First-principles data

LAK on r²SCAN geometries run on amorphous In-Ga-Zn oxide (In:Ga:Zn = 1:3:6), Zn atom (bonded to 4 O; 1.98 Å from the defect) at an O vacancy (charge +2; the missing O was bonded to 1 In and 3 Zn; nearest metals Zn at 2.0 Å, Zn at 2.0 Å, In at 2.4 Å, Zn at 2.5 Å and Zn at 2.9 Å) (remark: such values missed their lab check; a learned potential made the glass) finished: ⁶⁷Zn NQCC (C_Q) = 26.8 MHz
DFT (r2SCAN) run on amorphous In-Zn oxide (In:Zn = 1:5), Zn atom (bonded to 3 O; to 4 O without the defect; 3.11 Å from the defect) at an O vacancy holding one H (charge +1; as H on metal; the missing O was bonded to 1 In and 3 Zn; nearest metals In at 2.0 Å, Zn at 2.1 Å, Zn at 2.3 Å, Zn at 3.1 Å and Zn at 3.2 Å) (remark: such values missed their lab check; a learned potential made the glass) finished: ⁶⁷Zn NQCC (C_Q) = 54.7 MHz, electric field gradient asymmetry parameter = 0.31
LAK on r²SCAN geometries run on amorphous In-Ga-Zn oxide (In:Ga:Zn = 2:1:2), Zn atom (bonded to 4 O; 3.17 Å from the defect) at interstitial H (charge -1; as a hydroxyl; nearest metals Zn at 2.6 Å, Zn at 2.7 Å, In at 2.7 Å, Ga at 3.0 Å and Zn at 3.2 Å) (remark: such values missed their lab check; a learned potential made the glass; it may ionize in a larger cell; metals trap two of the electrons, and in HSE06 such forms are almost never as stable as charge +1; includes a lasting rearrangement of the glass) finished: ⁶⁷Zn NQCC (C_Q) = 21.0 MHz
HSE06 on r²SCAN geometries run on a-In-Zn-O (cation ratio In:Zn = 1:3), Zn atom (bonded to 4 O at 1.89 to 2.07 Å), defect-free, quenched sample 5 (remark: such values missed their lab check; a learned potential made the glass; the sign means little, as η is near 1) finished: ⁶⁷Zn NQCC (C_Q) = 19.9 MHz
DFT (r2SCAN) run on a-In-Zn-O (cation ratio In:Zn = 1:2), Zn atom (bonded to 4 O; 3.64 Å from the defect) at interstitial H (charge +1; as a hydroxyl; nearest metals Zn at 2.4 Å, Zn at 2.5 Å, Zn at 2.6 Å, Zn at 2.7 Å and In at 2.7 Å) (remark: such values missed their lab check; a learned potential made the glass) finished: ⁶⁷Zn NQCC (C_Q) = 22.7 MHz, electric field gradient asymmetry parameter = 0.13
HSE06 on r²SCAN geometries run on a-Ga-Zn-O (cation ratio Ga:Zn = 1:2), Zn atom (bonded to 4 O at 1.87 to 2.25 Å), defect-free, quenched sample 7 (remark: such values missed their lab check; a learned potential made the glass) finished: ⁶⁷Zn NQCC (C_Q) = 41.5 MHz
DFT (r2SCAN) run on a-Ga-Zn-O (cation ratio Ga:Zn = 1:1), Zn atom (bonded to 4 O; 3.66 Å from the defect) at an O vacancy holding two H (charge +2; as one H on metal and a hydroxyl; the missing O was bonded to 1 Ga and 2 Zn; nearest metals Ga at 1.7 Å, Zn at 2.1 Å, Zn at 2.1 Å, Zn at 2.9 Å and Zn at 3.8 Å) (remark: such values missed their lab check; a learned potential made the glass) finished: ⁶⁷Zn NQCC (C_Q) = 23.3 MHz, electric field gradient asymmetry parameter = 0.87
LAK on r²SCAN geometries run on melt-quenched amorphous InGaZnO4 (quench rate 3 K/ps), Zn atom (bonded to 4 O; 2.89 Å from the defect) at an O vacancy (charge +2; the missing O was bonded to 1 In and 1 Ga; nearest metals In at 2.3 Å, Zn at 2.9 Å, Ga at 3.1 Å, In at 3.2 Å and In at 3.3 Å) (remark: such values missed their lab check; a learned potential made the glass; includes a lasting rearrangement of the glass) finished: ⁶⁷Zn NQCC (C_Q) = -17.3 MHz
HSE06 on r²SCAN geometries run on amorphous multicomponent oxide with In, Ga and Zn cations in a mole ratio of 2:1:3, Zn atom (bonded to 4 O; 2.36 Å from the defect) at interstitial H (charge +1; as a hydroxyl; nearest metals Zn at 2.4 Å, Zn at 2.5 Å, In at 2.5 Å, Ga at 2.7 Å and In at 2.7 Å) (remark: such values missed their lab check; a learned potential made the glass; includes a lasting rearrangement of the glass) finished: ⁶⁷Zn NQCC (C_Q) = -21.5 MHz
HSE06 on r²SCAN geometries run on a-Ga-Zn-O (cation ratio Ga:Zn = 1:5), Zn atom (bonded to 4 O at 1.87 to 2.08 Å), defect-free, quenched sample 4 (remark: such values missed their lab check; a learned potential made the glass) finished: ⁶⁷Zn NQCC (C_Q) = -29.1 MHz
DFT (r2SCAN) run on a-Ga-Zn-O (cation ratio Ga:Zn = 2:1), Zn atom (bonded to 4 O; 3.74 Å from the defect) at interstitial H (charge -1; as a hydroxyl; nearest metals Zn at 2.3 Å, Ga at 2.4 Å, Ga at 2.5 Å, Ga at 2.7 Å and Ga at 2.8 Å) (remark: such values missed their lab check; a learned potential made the glass; metals trap two of the electrons; includes a lasting rearrangement of the glass) finished: ⁶⁷Zn NQCC (C_Q) = 21.2 MHz, electric field gradient asymmetry parameter = 0.85
DFT (r2SCAN) run on amorphous In-Zn oxide (In:Zn = 2:1), Zn atom (bonded to 4 O; 3.13 Å from the defect) at an O vacancy holding one H (charge +1; as H on metal; the missing O was bonded to 3 In and 1 Zn; nearest metals In at 2.0 Å, Zn at 2.2 Å, In at 2.2 Å, In at 2.7 Å and Zn at 3.3 Å) (remark: such values missed their lab check; a learned potential made the glass) finished: ⁶⁷Zn NQCC (C_Q) = 25.5 MHz, electric field gradient asymmetry parameter = 0.41